LAK gives the neutral C interstitial in monoclinic H4 Ti1 Zr1 (C2/m) (supercell size: 24 atoms, reference: pure elements) (remark: doubtful: it includes the strain energy of another functional's geometry) a ΔE<sub>f</sub> of 1.97 eV. DFT (PBEsol) gives a neutral In-on-N antisite defect (site 1 of 6) in trigonal Al2 Ga3 In1 N6 (P3m1) (supercell size: 36 atoms, reference: pure elements) a ΔE<sub>f</sub> of 6.69 eV. DFT (PBEsol) predicts that a neutral Se-on-Ru antisite in RuSeTe (Pmn21) (24-atom cell, from the pure elements) (remark: doubtful: it includes the strain energy of another functional's geometry) has a ΔE<sub>f</sub> of 2.78 eV. MS2 predicts that a neutral Nb-on-W antisite defect in trigonal Nb1 S1 Se3 W1 (P3m1) (supercell size: 24 atoms, reference: pure elements) (remark: doubtful: it includes the strain energy of another functional's geometry) has a ΔE<sub>f</sub> of -0.96 eV. DFT (PBE) predicts that a neutral H interstitial in vacancy-ordered double perovskite Cs2SnCl6 (Fm-3m) (36-atom cell, from the pure elements) has a ΔE<sub>f</sub> of 1.05 eV. DFT (PBEsol) gives a neutral Nb monovacancy (next to 2 As and 4 P) in orthorhombic As1 Nb2 P1 (Imm2) (supercell size: 36 atoms, reference: pure elements) a ΔE<sub>f</sub> of 4.40 eV. r2SCAN meta-GGA gives a neutral Al monovacancy (next to 8 Al, 1 Nb and 3 Ti) in monoclinic Al6 Nb1 Ti1 (C2/m) (supercell size: 24 atoms, reference: pure elements) (remark: doubtful: it includes the strain energy of another functional's geometry) a ΔE<sub>f</sub> of 2.91 eV. DFT (PBEsol) predicts that a neutral Ti monovacancy in AlB2-type titanium diboride (in the boron-rich limit, using a cell of 24 atoms) has a ΔE<sub>f</sub> of 2.56 eV. PET-OMat-S (machine-learned potential) predicts that a neutral Sb monovacancy in half-Heusler LuNiSb (supercell size: 24 atoms, reference: pure elements) has a ΔE<sub>f</sub> of 4.49 eV. DFT-LDA gives a neutral Ge monovacancy (site 5 of 9) in rhombohedral Ge9 Si1 (R3m) (in the silicon-rich limit, using a cell of 30 atoms) (remark: doubtful) a ΔE<sub>f</sub> of 2.35 eV. TPSS predicts that a neutral Ta vacancy (site 2 of 3) in TiTa3Al2C2 (P3m1) (32-atom cell, from the pure elements) (remark: doubtful: it includes the strain energy of another functional's geometry) has a ΔE<sub>f</sub> of 3.95 eV. PET-OMat-S (machine-learned potential) predicts that a neutral N monovacancy in gamma-silicon nitride (in the silicon-rich limit, using a cell of 28 atoms) has a ΔE<sub>f</sub> of 2.32 eV. DFT (PBEsol) gives a neutral N vacancy (next to 2 Hf, 2 Ti and 2 Zr) in HfZr3Ti2N6 (Cm) (36-atom cell, from the pure elements) a ΔE<sub>f</sub> of 3.14 eV. optB88-vdW gives a neutral P vacancy in FePI (Pmn21) (24-atom cell, from the pure elements) (remark: doubtful: it includes the strain energy of another functional's geometry) a ΔE<sub>f</sub> of 2.49 eV. DFT (PBEsol) predicts that a neutral As-on-Bi antisite defect in rhombohedral As1 Bi1 In1 Sb1 (R3m) (supercell size: 28 atoms, reference: pure elements) has a ΔE<sub>f</sub> of 0.02 eV. r²SCAN+D3(BJ)-ATM predicts that a neutral P vacancy (site 1 of 2) in TaNbP2 (Pc) (32-atom cell, from the pure elements) (remark: doubtful: it includes the strain energy of another functional's geometry) has a ΔE<sub>f</sub> of 4.60 eV.